Relaxed structures from a DFT study of NbCl5 adsorbed on bare CoSi2(111), ending in a Si-Co-Si trilayer

They can include metastable forms and reference structures, such as a clean host or a free molecule. Learned potentials proposed many of the starting structures, and made any amorphous part.

A slab (Cl5Co27NbSi54), relaxed in r2SCAN+rVV10 with the first 27 atoms held:
87
Lattice="11.2586 0 0 -5.6293 9.7502 0 0 0 29" pbc="T T F"
Si 0 0 5
Si 3.753 0 5
Si 7.506 0 5
Si -1.876 3.25 5
Si 1.876 3.25 5
Si 5.629 3.25 5
Si -3.753 6.5 5
Si 0 6.5 5
Si 3.753 6.5 5
Co 0 2.167 5.766
Co 3.753 2.167 5.766
Co 7.506 2.167 5.766
Co -1.876 5.417 5.766
Co 1.876 5.417 5.766
Co 5.629 5.417 5.766
Co -3.753 8.667 5.766
Co 0 8.667 5.766
Co 3.753 8.667 5.766
Si 1.876 1.083 6.532
Si 5.629 1.083 6.532
Si 9.382 1.083 6.532
Si 0 4.333 6.532
Si 3.753 4.333 6.532
Si 7.506 4.333 6.532
Si -1.876 7.583 6.532
Si 1.876 7.583 6.532
Si 5.629 7.583 6.532
Si 0.002 2.184 8.047
Si 3.757 2.155 8.032
Si 7.505 2.155 8.032
Si -1.871 5.417 8.036
Si 1.877 5.418 8.037
Si 5.631 5.397 8.041
Si -3.717 8.67 8.049
Si 0.002 8.682 8.031
Si 3.719 8.67 8.049
Co 1.881 1.084 8.836
Co 5.632 1.085 8.834
Co 9.383 1.085 8.835
Co 3.75 4.322 8.838
Co 7.516 4.32 8.837
Co 5.632 7.588 8.807
Co 0.003 4.364 8.858
Co -1.835 7.574 8.893
Co 1.84 7.574 8.891
Si 3.754 6.493 9.507
Si 7.508 6.492 9.498
Si 0.003 0.013 9.557
Si 3.765 0.008 9.623
Si 7.502 0.008 9.623
Si 1.881 3.24 9.595
Si 5.633 3.242 9.619
Si 9.387 3.24 9.598
Si 0.004 6.492 9.722
Si 1.897 1.079 11.131
Si 5.634 1.13 11.106
Si 9.372 1.081 11.129
Si 0.007 4.338 11.094
Si 3.753 4.28 11.117
Si 7.517 4.278 11.117
Si 5.633 7.576 11.092
Si -1.801 7.581 11.197
Si 1.814 7.581 11.194
Co -3.744 6.513 11.748
Co 3.753 6.513 11.76
Co 5.632 9.72 11.837
Co -1.801 3.246 11.907
Co 1.812 3.245 11.902
Co 5.635 3.266 11.936
Co -1.856 9.747 11.919
Co 1.865 9.748 11.918
Co 0.006 6.375 12.255
Si 5.633 5.437 12.441
Si -2.033 5.367 12.543
Si 2.041 5.363 12.548
Si -3.745 8.662 12.47
Si 3.751 8.663 12.472
Si 0.006 2.088 12.582
Si 3.767 2.151 12.569
Si 7.499 2.151 12.569
Si 0.006 8.781 12.61
Nb -0.003 4.47 14.145
Cl 0.008 7.328 14.372
Cl -2.451 5.043 14.679
Cl 2.446 5.02 14.684
Cl 0.03 2.003 14.8
Cl -0.011 4.669 16.519

A slab (Cl5Co27NbSi54), relaxed in r2SCAN+rVV10 with the first 27 atoms held:
87
Lattice="11.2586 0 0 -5.6293 9.7502 0 0 0 29" pbc="T T F"
Si 0 0 5
Si 3.753 0 5
Si 7.506 0 5
Si -1.876 3.25 5
Si 1.876 3.25 5
Si 5.629 3.25 5
Si -3.753 6.5 5
Si 0 6.5 5
Si 3.753 6.5 5
Co 0 2.167 5.766
Co 3.753 2.167 5.766
Co 7.506 2.167 5.766
Co -1.876 5.417 5.766
Co 1.876 5.417 5.766
Co 5.629 5.417 5.766
Co -3.753 8.667 5.766
Co 0 8.667 5.766
Co 3.753 8.667 5.766
Si 1.876 1.083 6.532
Si 5.629 1.083 6.532
Si 9.382 1.083 6.532
Si 0 4.333 6.532
Si 3.753 4.333 6.532
Si 7.506 4.333 6.532
Si -1.876 7.583 6.532
Si 1.876 7.583 6.532
Si 5.629 7.583 6.532
Si 0.003 2.177 8.044
Si 3.756 2.177 8.044
Si 7.508 2.179 8.04
Si -1.853 5.404 8.041
Si 1.88 5.428 8.03
Si 5.612 5.403 8.041
Si -3.749 8.68 8.048
Si 0.006 8.667 8.037
Si 3.754 8.668 8.036
Co 5.636 1.091 8.844
Co 9.383 1.091 8.842
Co 7.51 4.341 8.817
Co -1.872 7.576 8.828
Co 1.881 7.595 8.831
Co 5.634 7.576 8.827
Co 1.88 1.111 8.913
Co 0.035 4.322 8.861
Co 3.727 4.322 8.86
Si -1.858 9.742 9.54
Si 5.618 9.742 9.537
Si 7.51 0.006 9.622
Si -1.871 3.262 9.594
Si 5.634 3.263 9.598
Si -3.748 6.495 9.611
Si 0.011 6.5 9.596
Si 3.752 6.5 9.596
Si 1.882 3.263 9.737
Si 5.661 1.104 11.141
Si 9.369 1.104 11.14
Si 7.513 4.344 11.101
Si -1.862 7.568 11.111
Si 1.885 7.616 11.107
Si 5.633 7.567 11.11
Si 1.887 1.172 11.243
Si 0.037 4.356 11.155
Si 3.732 4.357 11.153
Co 0.011 0.014 11.787
Co 3.759 0.014 11.792
Co 7.514 0.036 11.934
Co -1.856 3.276 11.871
Co 5.622 3.277 11.876
Co -3.746 6.494 11.92
Co 0.011 6.517 11.88
Co 3.757 6.518 11.88
Co 1.884 3.292 12.255
Si -3.747 8.642 12.424
Si -1.869 5.424 12.55
Si 0.019 8.66 12.506
Si 3.747 8.661 12.506
Si -0.045 2.188 12.601
Si 3.81 2.19 12.607
Si 7.511 2.221 12.56
Si 5.631 5.424 12.552
Si 1.884 5.506 12.571
Cl 3.771 1.445 14.656
Cl -0.005 1.452 14.653
Nb 1.879 3.295 14.834
Cl 3.585 4.748 15.299
Cl 0.175 4.751 15.299
Cl 1.881 2.312 16.983

A slab (Cl5Co27NbSi54), relaxed in r2SCAN+rVV10 with the first 27 atoms held:
87
Lattice="11.2586 0 0 -5.6293 9.7502 0 0 0 29" pbc="T T F"
Si 0 0 5
Si 3.753 0 5
Si 7.506 0 5
Si -1.876 3.25 5
Si 1.876 3.25 5
Si 5.629 3.25 5
Si -3.753 6.5 5
Si 0 6.5 5
Si 3.753 6.5 5
Co 0 2.167 5.766
Co 3.753 2.167 5.766
Co 7.506 2.167 5.766
Co -1.876 5.417 5.766
Co 1.876 5.417 5.766
Co 5.629 5.417 5.766
Co -3.753 8.667 5.766
Co 0 8.667 5.766
Co 3.753 8.667 5.766
Si 1.876 1.083 6.532
Si 5.629 1.083 6.532
Si 9.382 1.083 6.532
Si 0 4.333 6.532
Si 3.753 4.333 6.532
Si 7.506 4.333 6.532
Si -1.876 7.583 6.532
Si 1.876 7.583 6.532
Si 5.629 7.583 6.532
Si 0.005 2.175 8.047
Si 3.753 2.177 8.035
Si 7.502 2.169 8.046
Si -1.867 5.408 8.042
Si 1.875 5.417 8.032
Si 5.62 5.411 8.035
Si -3.756 8.668 8.046
Si 0.012 8.663 8.042
Si 3.748 8.658 8.047
Co 5.624 1.09 8.838
Co 3.753 4.333 8.822
Co 7.498 4.334 8.838
Co -1.871 7.58 8.802
Co 1.879 1.093 8.865
Co 9.38 1.084 8.855
Co 0.011 4.328 8.861
Co 1.886 7.576 8.861
Co 5.622 7.575 8.865
Si 11.252 0.003 9.505
Si -3.741 6.498 9.536
Si -1.869 9.741 9.536
Si 5.638 3.245 9.604
Si -1.875 3.257 9.557
Si 1.883 3.251 9.633
Si -0.007 6.504 9.591
Si 3.755 6.494 9.633
Si 1.871 9.745 9.557
Si 3.779 4.318 11.016
Si 5.632 1.107 11.125
Si 7.486 4.319 11.125
Si -1.86 7.574 11.071
Si 9.379 1.085 11.175
Si 1.902 1.155 11.181
Si 0.057 4.322 11.161
Si 1.914 7.539 11.16
Si 5.58 7.525 11.181
Co -5.61 9.739 11.745
Co -1.869 3.264 11.823
Co -3.74 6.506 11.81
Co -1.875 9.736 11.81
Co 1.868 9.736 11.822
Co 5.58 3.278 11.931
Co -0.022 6.513 11.88
Co 1.989 3.308 11.994
Co 3.759 6.374 11.994
Si -3.726 8.651 12.402
Si 0.025 2.172 12.514
Si 7.491 2.175 12.456
Si -1.879 5.44 12.465
Si 3.76 8.642 12.513
Si -0.022 8.657 12.465
Si 3.802 2.025 12.652
Si 5.776 5.446 12.652
Si 1.7 5.519 12.713
Nb 3.624 4.408 13.781
Cl -0.023 2.099 14.585
Cl 3.799 8.72 14.584
Cl 3.987 1.968 14.829
Cl 5.92 5.312 14.828
Cl 2.715 4.934 15.86

A slab (Cl5Co27NbSi54), relaxed in r2SCAN+rVV10 with the first 27 atoms held:
87
Lattice="11.2586 0 0 -5.6293 9.7502 0 0 0 29" pbc="T T F"
Si 0 0 5
Si 3.753 0 5
Si 7.506 0 5
Si -1.876 3.25 5
Si 1.876 3.25 5
Si 5.629 3.25 5
Si -3.753 6.5 5
Si 0 6.5 5
Si 3.753 6.5 5
Co 0 2.167 5.766
Co 3.753 2.167 5.766
Co 7.506 2.167 5.766
Co -1.876 5.417 5.766
Co 1.876 5.417 5.766
Co 5.629 5.417 5.766
Co -3.753 8.667 5.766
Co 0 8.667 5.766
Co 3.753 8.667 5.766
Si 1.876 1.083 6.532
Si 5.629 1.083 6.532
Si 9.382 1.083 6.532
Si 0 4.333 6.532
Si 3.753 4.333 6.532
Si 7.506 4.333 6.532
Si -1.876 7.583 6.532
Si 1.876 7.583 6.532
Si 5.629 7.583 6.532
Si -0.003 2.147 8.034
Si 3.748 2.148 8.045
Si 7.516 2.15 8.044
Si 1.882 5.423 8.04
Si 5.63 5.432 8.042
Si -3.761 8.662 8.038
Si 0.008 8.665 8.048
Si 3.757 8.655 8.022
Si -1.875 5.414 8.052
Co 9.392 1.058 8.823
Co 0.004 4.321 8.842
Co 3.752 4.329 8.801
Co 1.885 7.589 8.849
Co 5.625 7.593 8.846
Co 1.864 1.069 8.855
Co 5.636 1.071 8.878
Co 7.511 4.329 8.853
Co -1.875 7.58 8.862
Si 1.885 3.243 9.545
Si 5.621 3.256 9.513
Si 0.009 6.497 9.507
Si -1.87 3.243 9.56
Si 3.758 6.488 9.586
Si 7.497 6.501 9.573
Si -5.622 9.74 9.649
Si -1.882 9.744 9.566
Si 1.884 9.743 9.632
Si 9.415 1.043 11.023
Si 1.832 1.061 11.145
Si 3.755 4.337 11.069
Si 1.914 7.63 11.143
Si 5.612 7.62 11.121
Si 5.69 1.038 11.198
Si -0.025 4.299 11.156
Si 7.542 4.327 11.171
Si -1.884 7.581 11.183
Co 0.027 6.493 11.746
Co 3.748 0.005 11.835
Co 1.89 3.248 11.822
Co 5.62 3.244 11.78
Co 9.386 3.15 11.844
Co 7.484 6.503 11.844
Co 3.759 6.467 11.877
Co 7.614 0.043 11.989
Co 11.203 0.041 12.041
Si 3.748 2.189 12.422
Si 1.899 5.404 12.441
Si -1.861 5.397 12.499
Si 5.607 5.401 12.46
Si -3.788 8.675 12.493
Si 0.033 8.654 12.519
Si 0.094 2.258 12.643
Si 7.421 2.254 12.613
Si 3.763 8.457 12.701
Nb 9.373 0.915 13.791
Cl -1.882 5.54 14.567
Cl -0.121 8.686 14.588
Cl 7.425 2.438 14.79
Cl 0.02 2.474 14.82
Cl 3.732 9.638 15.878

A slab (Cl5Co27NbSi54, net moment 0.7 μB), relaxed in r2SCAN+rVV10 with the first 27 atoms held:
87
Lattice="11.2586 0 0 -5.6293 9.7502 0 0 0 29" pbc="T T F"
Si 0 0 5
Si 3.753 0 5
Si 7.506 0 5
Si -1.876 3.25 5
Si 1.876 3.25 5
Si 5.629 3.25 5
Si -3.753 6.5 5
Si 0 6.5 5
Si 3.753 6.5 5
Co 0 2.167 5.766
Co 3.753 2.167 5.766
Co 7.506 2.167 5.766
Co -1.876 5.417 5.766
Co 1.876 5.417 5.766
Co 5.629 5.417 5.766
Co -3.753 8.667 5.766
Co 0 8.667 5.766
Co 3.753 8.667 5.766
Si 1.876 1.083 6.532
Si 5.629 1.083 6.532
Si 9.382 1.083 6.532
Si 0 4.333 6.532
Si 3.753 4.333 6.532
Si 7.506 4.333 6.532
Si -1.876 7.583 6.532
Si 1.876 7.583 6.532
Si 5.629 7.583 6.532
Si 0.002 2.185 8.047
Si 3.757 2.157 8.032
Si 7.505 2.156 8.032
Si -1.87 5.418 8.037
Si 1.876 5.419 8.037
Si 5.631 5.397 8.041
Si -3.718 8.669 8.049
Si 0.003 8.682 8.031
Si 3.721 8.668 8.049
Co 1.882 1.085 8.836
Co 5.632 1.085 8.833
Co 9.383 1.085 8.835
Co 3.75 4.321 8.838
Co 7.516 4.32 8.837
Co 5.633 7.585 8.809
Co 0.004 4.363 8.858
Co -1.834 7.574 8.889
Co 1.841 7.574 8.889
Si -3.748 6.491 9.504
Si 3.754 6.492 9.51
Si 0.003 0.012 9.551
Si 3.765 0.007 9.621
Si 7.501 0.007 9.621
Si 1.881 3.24 9.596
Si 5.633 3.241 9.619
Si 9.386 3.24 9.597
Si 0.005 6.493 9.723
Si 1.896 1.079 11.131
Si 5.635 1.129 11.106
Si 9.374 1.079 11.13
Si 0.005 4.345 11.098
Si 3.75 4.282 11.12
Si 7.52 4.282 11.12
Si 5.634 7.574 11.093
Si -1.808 7.583 11.191
Si 1.821 7.582 11.19
Co -3.744 6.512 11.756
Co 3.754 6.511 11.764
Co 5.633 9.717 11.828
Co 7.495 -0.001 11.916
Co -1.799 3.244 11.903
Co 1.808 3.244 11.903
Co 5.634 3.266 11.934
Co -1.856 9.749 11.916
Co 0.005 6.388 12.233
Si 5.633 5.433 12.447
Si -3.743 8.663 12.471
Si 3.75 8.662 12.47
Si 0.005 2.08 12.583
Si 3.764 2.152 12.566
Si 7.501 2.152 12.565
Si -2.024 5.364 12.551
Si 2.033 5.363 12.554
Si 0.005 8.778 12.604
Nb 0.001 4.457 14.173
Cl 0.005 7.316 14.362
Cl -2.464 5.042 14.679
Cl 2.463 5.032 14.684
Cl 0.011 1.969 14.79
Cl -0.005 4.652 16.538

A slab (Cl5Co27NbSi54), relaxed in rev-vdW-DF2 with the first 27 atoms held:
87
Lattice="11.3464 0 0 -5.6732 9.8263 0 0 0 29.2262" pbc="T T F"
Si 0 0 5.039
Si 3.782 0 5.039
Si 7.564 0 5.039
Si -1.891 3.275 5.039
Si 1.891 3.275 5.039
Si 5.673 3.275 5.039
Si -3.782 6.551 5.039
Si 0 6.551 5.039
Si 3.782 6.551 5.039
Co 0 2.184 5.811
Co 3.782 2.184 5.811
Co 7.565 2.184 5.811
Co -1.891 5.459 5.811
Co 1.891 5.459 5.811
Co 5.673 5.459 5.811
Co -3.782 8.735 5.811
Co 0 8.735 5.811
Co 3.782 8.735 5.811
Si 1.891 1.091 6.583
Si 5.673 1.091 6.583
Si 9.455 1.091 6.583
Si 0 4.367 6.583
Si 3.782 4.367 6.583
Si 7.564 4.367 6.583
Si -1.891 7.642 6.583
Si 1.891 7.642 6.583
Si 5.673 7.642 6.583
Si 0.002 2.197 8.115
Si 3.789 2.171 8.094
Si 7.562 2.17 8.095
Si 5.675 5.441 8.103
Si -1.888 5.463 8.102
Si 1.894 5.463 8.102
Si -3.745 8.731 8.112
Si 3.748 8.73 8.112
Si 0.003 8.751 8.09
Co 1.898 1.087 8.908
Co 5.676 1.094 8.905
Co 9.455 1.087 8.906
Co 0.004 4.4 8.929
Co 3.781 4.355 8.906
Co 7.573 4.354 8.906
Co 5.677 7.643 8.87
Co -1.845 7.634 8.963
Co 1.852 7.635 8.963
Si 0.003 0.004 9.642
Si -3.778 6.544 9.598
Si 3.784 6.545 9.603
Si 3.796 0.006 9.715
Si 7.558 0.006 9.715
Si 1.898 3.263 9.669
Si 5.677 3.267 9.701
Si 9.457 3.263 9.67
Si 0.005 6.548 9.814
Si 1.917 1.078 11.223
Si 5.679 1.134 11.194
Si 9.441 1.079 11.221
Si 3.784 4.315 11.206
Si 7.573 4.314 11.206
Si 0.005 4.383 11.189
Si 5.678 7.631 11.174
Si -1.813 7.64 11.289
Si 1.825 7.64 11.288
Co -3.77 6.566 11.868
Co 3.779 6.566 11.874
Co 5.677 9.796 11.938
Co -1.812 3.266 11.99
Co 1.82 3.267 11.989
Co 5.678 3.292 12.036
Co -1.873 9.821 12.032
Co 1.883 9.822 12.031
Co 0.005 6.419 12.365
Si 5.676 5.484 12.593
Si -3.784 8.728 12.627
Si 3.79 8.727 12.627
Si 0.003 2.103 12.7
Si 3.794 2.171 12.699
Si 7.558 2.17 12.7
Si -2.051 5.398 12.667
Si 2.059 5.398 12.669
Si 0.005 8.862 12.747
Nb 0.001 4.514 14.304
Cl 0.005 7.202 14.541
Cl -2.461 5.003 14.825
Cl 2.463 4.993 14.826
Cl 0.009 2.04 14.94
Cl -0.001 4.664 16.688

A slab (Cl5Co27NbSi54, net moment 0.7 μB), relaxed in vdW-DF2 with the first 27 atoms held:
87
Lattice="11.6053 0 0 -5.8027 10.0505 0 0 0 29.8932" pbc="T T F"
Si 0 0 5.154
Si 3.869 0 5.154
Si 7.737 0 5.154
Si -1.934 3.35 5.154
Si 1.934 3.35 5.154
Si 5.802 3.35 5.154
Si -3.869 6.7 5.154
Si 0 6.7 5.154
Si 3.869 6.7 5.154
Co 0 2.234 5.944
Co 3.869 2.234 5.944
Co 7.737 2.234 5.944
Co -1.934 5.584 5.944
Co 1.934 5.584 5.944
Co 5.802 5.584 5.944
Co -3.869 8.934 5.944
Co 0 8.934 5.944
Co 3.869 8.934 5.944
Si 1.934 1.116 6.733
Si 5.802 1.116 6.733
Si 9.671 1.116 6.733
Si 0 4.466 6.733
Si 3.869 4.466 6.733
Si 7.737 4.466 6.733
Si -1.934 7.817 6.733
Si 1.934 7.817 6.733
Si 5.802 7.817 6.733
Si 3.876 2.219 8.276
Si 7.739 2.218 8.276
Si 0.005 2.256 8.303
Si -1.94 5.587 8.282
Si 1.95 5.588 8.28
Si 5.806 5.56 8.288
Si -3.83 8.918 8.3
Si 3.84 8.916 8.299
Si 0.005 8.951 8.267
Co 1.939 1.111 9.11
Co 5.808 1.12 9.103
Co 9.679 1.11 9.108
Co 3.868 4.449 9.116
Co 7.747 4.448 9.114
Co 0.006 4.517 9.122
Co 5.809 7.805 9.075
Co -1.882 7.803 9.181
Co 1.896 7.803 9.179
Si 3.878 6.69 9.85
Si 7.739 6.688 9.845
Si 3.883 0.007 9.938
Si 7.736 0.006 9.939
Si 1.942 3.338 9.895
Si 5.808 3.34 9.925
Si 9.676 3.338 9.89
Si -5.797 10.042 9.868
Si 0.008 6.705 10.079
Si 5.813 1.153 11.444
Si 0.01 4.514 11.432
Si 5.814 7.765 11.447
Si 1.962 1.083 11.492
Si 9.666 1.082 11.49
Si 3.863 4.398 11.482
Si 7.763 4.397 11.482
Si -1.837 7.803 11.579
Si 1.861 7.802 11.576
Co -3.829 6.694 12.173
Co 3.85 6.694 12.179
Co 5.812 9.989 12.209
Co -1.817 3.324 12.254
Co 1.833 3.325 12.261
Co 5.812 3.357 12.297
Co -1.915 10.043 12.298
Co 1.936 10.043 12.297
Co 0.01 6.544 12.72
Si 5.808 5.598 12.928
Si 0.006 2.11 13.037
Si 3.881 2.219 13.008
Si 7.732 2.215 13.007
Si -2.097 5.47 13.037
Si 2.114 5.472 13.042
Si -3.868 8.913 12.954
Si 3.882 8.912 12.953
Si 0.01 9.105 13.051
Nb 0.009 4.594 14.792
Cl 0.004 7.25 15.02
Cl -2.57 5.015 15.243
Cl 0 1.995 15.322
Cl 2.584 5.019 15.251
Cl 0.005 4.676 17.204

A slab (Cl5Co27NbSi54), relaxed in rev-vdW-DF2 with the first 27 atoms held:
87
Lattice="11.3464 0 0 -5.6732 9.8263 0 0 0 29.2262" pbc="T T F"
Si 0 0 5.039
Si 3.782 0 5.039
Si 7.564 0 5.039
Si -1.891 3.275 5.039
Si 1.891 3.275 5.039
Si 5.673 3.275 5.039
Si -3.782 6.551 5.039
Si 0 6.551 5.039
Si 3.782 6.551 5.039
Co 0 2.184 5.811
Co 3.782 2.184 5.811
Co 7.565 2.184 5.811
Co -1.891 5.459 5.811
Co 1.891 5.459 5.811
Co 5.673 5.459 5.811
Co -3.782 8.735 5.811
Co 0 8.735 5.811
Co 3.782 8.735 5.811
Si 1.891 1.091 6.583
Si 5.673 1.091 6.583
Si 9.455 1.091 6.583
Si 0 4.367 6.583
Si 3.782 4.367 6.583
Si 7.564 4.367 6.583
Si -1.891 7.642 6.583
Si 1.891 7.642 6.583
Si 5.673 7.642 6.583
Si -0.002 2.161 8.096
Si 3.778 2.167 8.108
Si 7.576 2.167 8.108
Si -1.889 5.454 8.115
Si 1.901 5.465 8.103
Si 5.673 5.474 8.106
Si -3.791 8.731 8.101
Si 0.01 8.734 8.112
Si 3.789 8.723 8.084
Co 1.879 1.079 8.923
Co 5.681 1.08 8.946
Co 9.467 1.063 8.895
Co 0.009 4.35 8.908
Co 3.783 4.362 8.873
Co 7.57 4.362 8.923
Co -1.889 7.638 8.93
Co 1.905 7.65 8.922
Co 5.668 7.653 8.919
Si -1.883 3.268 9.637
Si 1.904 3.267 9.64
Si 5.665 3.281 9.609
Si 0.011 6.546 9.57
Si -1.897 9.822 9.643
Si 3.79 6.536 9.673
Si 7.554 6.552 9.654
Si -5.662 9.817 9.737
Si 1.898 9.821 9.714
Si 9.492 1.053 11.116
Si 1.851 1.072 11.233
Si -0.023 4.334 11.24
Si 3.785 4.372 11.165
Si 1.928 7.7 11.237
Si 5.66 7.691 11.218
Si 5.731 1.056 11.283
Si 7.596 4.366 11.258
Si -1.905 7.647 11.269
Co 0.025 6.549 11.823
Co 3.782 0.011 11.928
Co 9.457 3.184 11.937
Co 1.903 3.275 11.936
Co 5.662 3.273 11.895
Co 7.539 6.557 11.941
Co 3.787 6.525 11.98
Co 7.666 0.055 12.09
Co 11.298 0.05 12.145
Si 3.776 2.21 12.583
Si -1.874 5.448 12.609
Si 1.908 5.449 12.577
Si 5.649 5.447 12.608
Si -3.809 8.749 12.641
Si 0.024 8.724 12.633
Si 7.474 2.286 12.744
Si 0.096 2.285 12.773
Si 3.795 8.529 12.825
Nb 9.445 0.939 13.891
Cl -1.898 5.59 14.693
Cl -0.067 8.727 14.722
Cl 7.519 2.456 14.944
Cl -0.025 2.503 14.971
Cl 3.768 9.681 15.959

A slab (Cl5Co27NbSi54), relaxed in vdW-DF2 with the first 27 atoms held:
87
Lattice="11.6053 0 0 -5.8027 10.0505 0 0 0 29.8932" pbc="T T F"
Si 0 0 5.154
Si 3.869 0 5.154
Si 7.737 0 5.154
Si -1.934 3.35 5.154
Si 1.934 3.35 5.154
Si 5.802 3.35 5.154
Si -3.869 6.7 5.154
Si 0 6.7 5.154
Si 3.869 6.7 5.154
Co 0 2.234 5.944
Co 3.869 2.234 5.944
Co 7.737 2.234 5.944
Co -1.934 5.584 5.944
Co 1.934 5.584 5.944
Co 5.802 5.584 5.944
Co -3.869 8.934 5.944
Co 0 8.934 5.944
Co 3.869 8.934 5.944
Si 1.934 1.116 6.733
Si 5.802 1.116 6.733
Si 9.671 1.116 6.733
Si 0 4.466 6.733
Si 3.869 4.466 6.733
Si 7.737 4.466 6.733
Si -1.934 7.817 6.733
Si 1.934 7.817 6.733
Si 5.802 7.817 6.733
Si -0.002 2.207 8.274
Si 3.864 2.22 8.294
Si 7.76 2.212 8.296
Si -1.922 5.573 8.303
Si 1.946 5.592 8.286
Si 5.803 5.602 8.294
Si -3.877 8.933 8.281
Si 0.016 8.932 8.299
Si 3.879 8.92 8.257
Co 1.919 1.108 9.123
Co 9.691 1.076 9.1
Co 0.02 4.441 9.116
Co 3.865 4.466 9.076
Co 7.751 4.457 9.133
Co -1.931 7.812 9.126
Co 1.957 7.825 9.133
Co 5.796 7.833 9.128
Co 5.817 1.107 9.16
Si 5.791 3.364 9.804
Si 0.01 6.694 9.752
Si 7.73 6.703 9.85
Si -1.943 10.045 9.839
Si -1.916 3.34 9.86
Si 1.953 3.338 9.882
Si 3.882 6.684 9.908
Si 1.945 10.045 9.947
Si -5.78 10.042 9.983
Si 9.729 1.069 11.364
Si 3.877 4.479 11.432
Si 1.918 1.093 11.492
Si -0.013 4.426 11.526
Si -1.942 7.824 11.542
Si 1.984 7.89 11.514
Si 5.81 7.885 11.487
Si 5.882 1.077 11.575
Si 7.791 4.465 11.55
Co 0.043 6.697 12.049
Co 5.805 3.349 12.138
Co 3.893 0.014 12.169
Co 1.957 3.347 12.236
Co 9.686 3.25 12.209
Co 7.72 6.707 12.18
Co 3.884 6.688 12.271
Co -0.015 0.065 12.441
Co 7.848 0.062 12.37
Si 3.872 2.262 12.895
Si -1.904 5.589 12.89
Si 1.968 5.574 12.895
Si 5.785 5.573 12.906
Si 0.026 8.917 12.916
Si -3.87 8.951 12.954
Si 0.12 2.354 13.13
Si 7.643 2.353 13.07
Si 3.9 8.728 13.136
Nb 9.666 0.963 14.17
Cl -1.935 5.734 15.005
Cl -0.022 8.89 15.038
Cl 7.617 2.572 15.289
Cl 0.005 2.624 15.353
Cl 3.84 9.949 16.304
